First-principles data

a Si dangling bond (backed by three C) near the interface of nitrided SiO2 on the polar faces of 4H-SiC (0.7 Å into the 4H-SiC from interface 1, the Si face, (0001), of 4H-SiC against nitrided SiO2, total charge 0, reaction: Si• + NH3 → Si-NH2 + H) was studied in HISS (remark: one path at one site in one model; the bonds that change differ from those named; not checked against measurements), where its reverse reaction barrier equals 0.50 eV.
Within r2SCAN+rVV10, initially bare rutile SnO2(110), after adsorbing 14.0 H per nm² (1.29 nm² cell) (remark: a rebuilt layer, which a real surface needn't reach; electrons probably enter the slab's conduction band, so it's sensitive to the cell and method; sensitive to the slab's thickness) is found to have an average Bader charge on added H atoms coordinated to 1 O of 0.61 e and an average H-O distance for added H with 1 bonded O neighbors of 0.984 Å.